Compound, Space group, Case, Method, Result
C₂₄H₁₆Cl₄Cu₂FeN₈, "P-1, #2", iron-57 Mössbauer spectra, r²SCAN+rVV10, chemical isomer shift of Fe relative to metallic α-iron 0.27 mm/s; Mössbauer quadrupole splitting of iron 0.73 mm/s; EFG tensor eigenvalue V_zz for Fe 4.14 ×10²¹ V/m²; η_Q(Fe) 0.57
FeAsP, Pmn21, 57Fe Mössbauer spectrum, r²SCAN, chemical isomer shift of Fe relative to metallic α-iron 0.14 mm/s; Mössbauer quadrupole splitting of iron 1.94 mm/s; EFG tensor eigenvalue V_zz for Fe 10.2 ×10²¹ V/m²; η_Q(Fe) 0.96
CaFe(NO)(CN)5·4H2O, P-1, 57Fe Mössbauer spectrum, r²SCAN+rVV10, chemical isomer shift of Fe relative to metallic α-iron -0.31 mm/s; Mössbauer quadrupole splitting of iron 1.44 mm/s; EFG tensor eigenvalue V_zz for Fe 8.64 ×10²¹ V/m²; η_Q(Fe) 0.08
C₁₅H₂₄Cl₂FeN₂₄O₈, "R3, #146", iron-57 Mössbauer spectra, r²SCAN+rVV10, chemical isomer shift of Fe relative to metallic α-iron 0.36 mm/s; Mössbauer quadrupole splitting of iron -0.07 mm/s; EFG tensor eigenvalue V_zz for Fe -0.44 ×10²¹ V/m²; η_Q(Fe) 0.00
C₁₀H₅F₅Fe, "P2₁/m, #11", iron-57 Mössbauer spectra, r²SCAN+rVV10, chemical isomer shift of Fe relative to metallic α-iron 0.36 mm/s; Mössbauer quadrupole splitting of iron 2.64 mm/s; EFG tensor eigenvalue V_zz for Fe 15.9 ×10²¹ V/m²; η_Q(Fe) 0.01
C₂₀H₁₂FeN₈Pd, "P-1, #2", iron-57 Mössbauer spectra, r²SCAN+rVV10, chemical isomer shift of Fe relative to metallic α-iron 0.24 mm/s; Mössbauer quadrupole splitting of iron -0.38 mm/s; EFG tensor eigenvalue V_zz for Fe -2.30 ×10²¹ V/m²; η_Q(Fe) 0.18
Ir₂RhFe, "P4/mmm, #123", iron-57 Mössbauer spectra, r²SCAN, chemical isomer shift of Fe relative to metallic α-iron 0.08 mm/s; Mössbauer quadrupole splitting of iron -0.29 mm/s; EFG tensor eigenvalue V_zz for Fe -1.76 ×10²¹ V/m²; η_Q(Fe) 0.00; spin magnetization integrated over the Fe atomic sphere 3.03 Bohr magnetons
C₁₀H₁₀FeN₁₂O₂, "P2₁/c, #14", iron-57 Mössbauer spectra, r²SCAN+rVV10, chemical isomer shift of Fe relative to metallic α-iron 0.47 mm/s; Mössbauer quadrupole splitting of iron 1.21 mm/s; EFG tensor eigenvalue V_zz for Fe 6.90 ×10²¹ V/m²; η_Q(Fe) 0.56